Within rev-vdW-DF2, adsorbed CH3C(CH)(CH3)NH2 on Rh(111) is found to have a total net Bader charge summed over the adsorbate atoms of -0.06 e, a change in work function due to adsorption of one adsorbate per 1.01 nm² of -1.21 eV and a top harmonic vibrational frequency of the adsorbed species of 3400 cm^-1.

Within rev-vdW-DF2, RuH2(PF3)3 adsorption on Ru/Si-terminated CsCl-type RuSi(110) is found to have a total net Bader charge summed over the adsorbate atoms of -0.37 e, a change in work function due to adsorption of one adsorbate per 1.7 nm² of 0.06 eV and a top harmonic vibrational frequency of the adsorbed species of 1338 cm^-1.

trimethyl(pyrrolidino)silane adsorbed on hydroxylated α-Al2O3(0001), with 15.3 bridging OH per nm² (associative (non-dissociative) adsorption at 0.73 nm⁻²) was studied in r2SCAN+rVV10, where its q_ads (Bader, net) equals 0.01 e and its E_vac(after adsorption) − E_vac(before adsorption) equals -0.08 eV.

surface-bound PH on silicon-terminated NiSi2(111) was studied in rev-vdW-DF2, where its total net Bader charge summed over the adsorbate atoms equals -0.51 e, its change in work function due to adsorption of one adsorbate per 1.15 nm² equals -0.06 eV and its top harmonic vibrational frequency of the adsorbed species equals 2202 cm^-1.

Within r2SCAN+rVV10, Sn(NMe2)4 adsorbed on bare monoclinic HfO2(-111) (associative (non-dissociative) adsorption at 0.76 nm⁻²) is found to have a q_ads (Bader, net) of 0.05 e and an E_vac(after adsorption) − E_vac(before adsorption) of -0.40 eV.

cyclo-C(CH2CH3)CH2CH2CH2CH2 adsorbed on Mo(110) was studied in rev-vdW-DF2, where its total net Bader charge summed over the adsorbate atoms equals -0.45 e, its change in work function due to adsorption of one adsorbate per 1.12 nm² equals -1.12 eV and its top harmonic vibrational frequency of the adsorbed species equals 3014 cm^-1.

SiH4(ads) on TiN(111) with NH termination, one NH on every next nitrogen lattice site (associative (non-dissociative) adsorption at 1.08 nm⁻²) was studied in r2SCAN+rVV10 (remark: an idealized termination), where its q_ads (Bader, net) equals 0.00 e and its adsorbate-induced work-function shift, Δφ equals 0.05 eV.

Within r2SCAN+rVV10, iPrOH adsorbed on bare RuAl(110) (associative (non-dissociative) adsorption at 1.00 nm⁻²) is found to have a q_ads (Bader, net) of 0.02 e and an adsorbate-induced work-function shift, Δφ of -1.04 eV.

Within r2SCAN+rVV10, HF/Si(111):Cl, with each top-layer Si bonded to a single Cl (associative (non-dissociative) adsorption at 0.87 nm⁻²) is found to have a q_ads (Bader, net) of -0.02 e and an E_vac(after adsorption) − E_vac(before adsorption) of 0.54 eV.

adsorbed BCl3 on bare amorphous InGaZnO4 (associative (non-dissociative) adsorption at 0.86 nm⁻²) was studied in r2SCAN+rVV10 (remark: partly dissociated, with a bond stretched by over 18%; one small patch, and a learned potential made the glass; at best metastable, as a reacted form is lower in r2SCAN+rVV10), where its q_ads (Bader, net) equals 0.13 e and its E_vac(after adsorption) − E_vac(before adsorption) equals 0.07 eV.

MgCp2 adsorbed on α-cristobalite SiO2(101) with 4.9 single silanols per nm² (associative (non-dissociative) adsorption at 0.61 nm⁻²) was studied in r2SCAN+rVV10 (remark: partly dissociated, with a bond stretched by over 18%), where its q_ads (Bader, net) equals 0.11 e and its E_vac(after adsorption) − E_vac(before adsorption) equals 0.00 eV.

Within rev-vdW-DF2, RuO(dmpd) adsorbed on Ru(0001) (dmpd: 2,4-dimethylpentadienyl) is found to have a total net Bader charge summed over the adsorbate atoms of -0.85 e, a change in work function due to adsorption of one adsorbate per 1.02 nm² of -1.11 eV and a top harmonic vibrational frequency of the adsorbed species of 3053 cm^-1.